Calculated properties

Crystal, Symmetry, System, Method, Remark, Result
NiSi, Pnma, "(102) surface, outer planes as cut: Ni/Ni/Si/Ni at depths of 0.0/0.6/1.2/1.3 Å, axes: 5.2 × 3.4 × 5.6 Å", RPBE//rev-vdW-DF2, not checked against measurements, surface formation energy (at mid-range chemical potentials) 1.83 J/m²
freestanding (011)-oriented monoclinic HfO2 (P21/c) thin film with a thickness of 12 cation layers, -, no adsorbates, LDA on r²SCAN+rVV10 geometries, not checked against measurements, surface formation energy (mean of both faces) 1.83 J/m²; energy measured from that of the bulk P21/c monoclinic structure 355.5 meV per cation; absolute value of the vacuum-level discontinuity across the film 0.00 eV
(101)-oriented HfSi surface, "Pnma, No. 62", "outer planes as cut: Hf/Hf/HfSi/Si at depths of 0.0/0.4/1.5/1.9 Å, axes: 6.9 × 3.8 × 5.2 Å", optB88-vdW//rev-vdW-DF2, not checked against measurements, surface formation energy (at mid-range chemical potentials) 2.84 J/m²
freestanding (001)-oriented monoclinic ZrO2 (P21/c) thin film with a thickness of 6 cation layers, -, HF uptake: 2 per 27 Å² per face, PBEsol on r²SCAN+rVV10 geometries, not checked against measurements, "surface formation energy (mean of both faces, relative to the crystal and free HF at 0 K) -0.66 J/m²; excess energy over the bulk monoclinic (P21/c) polymorph and free HF molecules at 0 K -183.7 meV per cation; energy of adsorption on the initially bare film, per HF (negative when energetically favoured) -1.847 eV"
a free-standing (101) film of 4 cation layers cut from rutile (P42/mnm) GeO2, -, bare, PBEsol on r²SCAN+rVV10 geometries, not checked against measurements, surface formation energy (mean of both faces) 1.60 J/m²; relative energy with respect to the bulk rutile phase (P42/mnm) 579.2 meV per cation; absolute value of the vacuum-level discontinuity across the film 0.00 eV
(102)-oriented Rh2Si surface, "Pnma, No. 62", "outer planes as cut: Si/Si2/Si/Rh at depths of 0.0/0.2/0.4/0.6 Å, axes: 5.5 × 3.9 × 7.4 Å", RPBE//rev-vdW-DF2, not checked against measurements, surface formation energy (at mid-range chemical potentials) 1.87 J/m²
antipolar Pbca Hf0.5Zr0.5O2 (001) slab in vacuum (4 cation layers), -, "hkl relative to a 10.0 Å × 5.2 Å × 5.1 Å cell, alternating Hf and Zr cation planes, unpassivated", one-shot HSE06 on r²SCAN+rVV10 orbitals and geometries, not checked against measurements, "surface formation energy (mean of both faces) 1.73 J/m²; energy measured from that of the bulk P21/c monoclinic structure 761.7 meV per cation; relative energy of the parent bulk polymorph, referenced to bulk monoclinic P21/c 55.1 meV per cation"
a free-standing (112) film of 6 cation layers cut from anatase (I41/amd) TiO2, -, with 1 × (3 O replaced by 2 N) on each face per 29 Å² cell, r²SCAN on r²SCAN+rVV10 geometries, not checked against measurements, "surface formation energy (mean of both faces, relative to the crystal and free NH3 and H2O at 0 K) 3.79 J/m²; energy of the substituted film plus released H2O minus that of the bare film plus consumed NH3, per 3 O replaced by 2 N 5.096 eV; absolute value of the vacuum-level discontinuity across the film 0.00 eV"
TiSi2, Fddd, "(111) surface, outer planes as cut: Si/Si/Ti/Ti at depths of 0.0/0.9/1.3/2.2 Å, axes: 4.8 × 8.3 × 8.5 Å", RPBE//rev-vdW-DF2, not checked against measurements, surface formation energy 1.42 J/m²
Al, Fm-3m, "(7 -1 1) surface, unreconstructed, vicinal to (100)", PBEsol, not checked against measurements, surface formation energy 1.14 J/m²
(10-10)-oriented Ti5Si3 surface, "P6_3/mcm, No. 193", outer planes as cut: Ti2/Ti2/Si2/Si2 at depths of 0.0/0.5/0.9/2.3 Å, r²SCAN+rVV10//rev-vdW-DF2, not checked against measurements, surface formation energy (at mid-range chemical potentials) 2.67 J/m²
free-standing (0001) film of 8 cation layers cut from layered hexagonal (P63/mmc) AlN, -, "indices defined for lattice constants 3.3, 3.3, 4.1 Å, nothing adsorbed", one-shot HSE06 on r²SCAN+rVV10 orbitals and geometries, not checked against measurements, surface formation energy (mean of both faces) 0.89 J/m²; ΔE vs. bulk WZ (P63mc) 356.7 meV per cation; energy of the crystal that it was cut from relative to the bulk wurtzite (P63mc) phase 227.3 meV per cation